Computed values

formula	case	functional	Wiberg bond order from Co to the ligand's O on N	Wiberg bond order of the Co–N(amine) bond	min. Co–O(aqua) Wiberg bond order (WBO)	maximum Co–OH₂ Wiberg bond index
[Co(NH2OH)3(H2O)3]²⁺ dissolved in water	octahedral, quartet, ligand bound by 1 O on N and 2 amine N, protonated at O on N ×2 and amine N; ligand, in any protonation state: hydroxylamine	ωB97M-V/SMD//B3LYP-D4 with no outer waters	0.23	0.20	0.13	0.15